Computed values

Sc2In3GaN6 (C2/m), (100) surface, 9.6 Å film by r2SCAN+SOC (remark: doubtful) -> work function 4.17 eV
hexagonal AlB₂ (P6/mmm) by PBEsol+D3(BJ) -> density of states within about 0.4 eV of the Fermi level 0.110 states/eV per atom
orthorhombic Zn₂Cd₃S₂Te₃(100) slab (Imm2), 6.4 Å film by HSE06 -> surface energy 0.30 J/m2
WV2O6 (P42/mnm), N substituting for O (site 2 of 2), 4.17% N by PBEsol -> density of states within about 0.4 eV of the Fermi level 0.542 states/eV per atom, spin polarisation near the Fermi level 52.73 %, net spin moment of the cell 14.14 μB, largest spin moment on one atom 1.303 μB